When thermal ALD of ZrAl3 on Al-terminated D023-ZrAl3(110) from ZrBr4, then Al(N(CH3)2)3, then H2 (doses: 10 Pa for 2 s then 100 Pa for 10 s then 100 Pa for 10 s, with 5 s purges) is calculated with a mean-field microkinetic model on r2SCAN+rVV10//rev-vdW-DF2 (worse than guessing on published processes) (remark: this model missed its lab check; saturation is unsure, as dense layers rebuild the surface; the cycles deposit an excess of the co-reactant's metal, off the film's composition, with solid AlN favoured; the amount may depend on the film's assumed reach; the co-reactant alone keeps depositing its own metal), the net Al growth per cycle at 400 °C is 190 atoms/nm² and the net Zr growth per cycle at 400 °C is 6.3 atoms/nm². When thermal ALD of CuAl2 on Al/Cu-terminated θ-CuAl2(101) from Cu(acac)2, then Al(CH3)3 (doses: 10 Pa for 2 s then 100 Pa for 10 s, with 5 s purges, acac: acetylacetonate) is calculated with a mean-field microkinetic model on rev-vdW-DF2 (worse than guessing on published processes) (remark: this model missed its lab check; growth from the precursor alone may be false; the precursor already loosens a ligand as it lands; the model has no sink for the precursor's carbon, so any that stays limits growth; saturation is unsure, as dense layers rebuild the surface; no growth of CuAl2, with solid C favoured; that may be false, as this functional puts deposition too far uphill; the co-reactant alone keeps depositing its own metal), the net Al growth per cycle at 200 °C is 0.00 atoms/nm² and the net Cu growth per cycle at 200 °C is 0.00 atoms/nm². We ran a mean-field microkinetic model on rev-vdW-DF2 (worse than guessing on published processes) on thermal ALD of Ni2Al3 on Al-terminated Ni2Al3(10-11) from Ni(iPr-dad)2, then Al(CH3CH(CH2)CH3)3 (doses: 10 Pa for 2 s then 100 Pa for 10 s, with 5 s purges, iPr-dad: 1,4-diisopropyl-1,4-diazabutadiene) (remark: this model missed its lab check; the precursor already loosens a ligand as it lands; the model has no sink for the precursor's carbon, so any that stays limits growth; the cycles deposit an excess of the co-reactant's metal, with solid AlN favoured; the co-reactant alone keeps depositing its own metal; not yet steady) and found that its net Al growth per cycle at 200 °C is 480 atoms/nm², its net Ni growth per cycle at 200 °C is 0.00 atoms/nm², its net Al growth per cycle at 300 °C is 38000 atoms/nm² and its net Ni growth per cycle at 300 °C is 0.00 atoms/nm². We ran a mean-field microkinetic model on optB88-vdW//rev-vdW-DF2 (worse than guessing on published processes) on thermal ALD of CuAl on Al/Cu-terminated η2-CuAl(001) (axes b < c < a) from [Cu(Me-amd)]2, then AlH(CH3)2 (doses: 10 Pa for 2 s then 100 Pa for 10 s, with 5 s purges, Me-amd: N,N'-dimethylacetamidinate) (remark: this model missed its lab check; growth from the precursor alone may be false; the precursor already loosens a ligand as it lands; the model has no sink for the precursor's carbon, so any that stays limits growth; growth, off the film's composition, with solid AlN favoured; the co-reactant alone keeps depositing its own metal) and found that its net Al growth per cycle at 100 °C is 14 atoms/nm² and its net Cu growth per cycle at 100 °C is 6.6 atoms/nm². When thermal ALD of TiAl on Al-terminated γ-TiAl(110) from TiI4, then Al(CH3CH(CH2)CH3)3 (doses: 10 Pa for 2 s then 100 Pa for 10 s, with 5 s purges) is calculated with a mean-field microkinetic model on r2SCAN+rVV10//rev-vdW-DF2 (worse than guessing on published processes) (remark: this model missed its lab check; saturation is unsure, as dense layers rebuild the surface; the slab's lower magnetic state isn't used; growth, off the film's composition; the co-reactant alone keeps depositing its own metal), the net Al growth per cycle at 300 °C is 18 atoms/nm² and the net Ti growth per cycle at 300 °C is 4.3 atoms/nm². When thermal ALD of NiAl on Al-terminated NiAl(100) from Ni(Me-amd)2, then AlCl3, then H2 (doses: 10 Pa for 2 s then 100 Pa for 10 s then 100 Pa for 10 s, with 5 s purges, Me-amd: N,N'-dimethylacetamidinate) is calculated with a mean-field microkinetic model on r2SCAN+rVV10//rev-vdW-DF2 (worse than guessing on published processes) (remark: this model missed its lab check; growth from the precursor alone may be false; the precursor already loosens a ligand as it lands; the model has no sink for the precursor's carbon, so any that stays limits growth; self-limited growth, off the film's composition, with solid C favoured; growth that counts as self-limited may still rise with the dose), the net Al growth per cycle at 300 °C is 0.20 atoms/nm² and the net Ni growth per cycle at 300 °C is 9.1 atoms/nm². When thermal ALD of RuAl on Al/Ru-terminated RuAl(110) from Ru(dmbd)(CO)3, then AlH(CH3)2 (doses: 10 Pa for 2 s then 100 Pa for 10 s, with 5 s purges, dmbd: 2,3-dimethylbutadiene) is calculated with a mean-field microkinetic model on rev-vdW-DF2 (worse than guessing on published processes) (remark: this model missed its lab check; the model has no sink for the precursor's carbon, so any that stays limits growth; no growth of RuAl, with solid C favoured; that may be false, as this functional puts deposition too far uphill; the co-reactant alone keeps depositing its own metal), the net Al growth per cycle at 100 °C is 0.46 atoms/nm² and the net Ru growth per cycle at 100 °C is 0.00 atoms/nm².